Simulation summary

NbTaNa2N4 (C2/m, monoclinic); DFT (PBE) (remark: doubtful); me*: 0.59 m_0
AlGa2In3Sb6 (C2, monoclinic); r2SCAN+D3(BJ); me*: 0.03 m_0
SrZnSn2O6 (R3); DFT (PBEsol); me*: 0.23 m_0
PbLi8O6 (R-3, rhombohedral); PBE+U; me*: 0.63 m_0